1. Tb2MnCo3Si4 (space group C222): PBEsol density 7.685 g/cm³, mean distance to the nearest neighbour 2.401 Å, lattice constant a 5.479 Å, lattice constant b 9.529 Å, lattice constant c 5.479 Å, mean distance from Mn to its 4 nearest neighbours 2.252 Å
2. rhombohedral GdLiO₂ (space group R3̄m): PBEsol density 5.272 g/cm³, mean distance to the nearest neighbour 1.909 Å, lattice constant a 3.519 Å, lattice constant c 17.29 Å, mean distance from the Li site to its 2 nearest neighbours 1.774 Å